{"formula": "N1 V2 Zr1", "sg": "Cmmm, no. 65", "case": "pressure: 10 GPa", "xc": "r2SCAN meta-GGA", "maximum distance from Zr to its first-shell neighbors [Å]": 2.256, "volumetric change [%]": -4.790}
{"formula": "Ge1 O3 Ti1", "sg": "P4mm, no. 99", "case": "pressure: 4 GPa", "xc": "HSE06 hybrid DFT", "calculated band gap [eV]": 2.7}
{"formula": "Ba1 Bi1 K1 Te3", "sg": "P2₁/m, no. 11", "xc": "PET-MAD-S 1.6 (machine-learned potential)", "minimum optical phonon frequency ω_min at the Γ point (imaginary modes negative) [cm^-1]": 24.76}
{"formula": "Cu1 Hf1 P1 Si1", "sg": "P4/nmm, no. 129", "xc": "GAM", "elastic stiffness constant C33 [GPa]": 238.3, "elastic stiffness constant C44 [GPa]": 153.8, "VRH Poisson's ratio": 0.185, "longitudinal wave speed cL in a polycrystal [km/s]": 6.095, "vt (polycrystal) [km/s]": 3.789, "Debye temperature from elastic constants [K]": 518.2}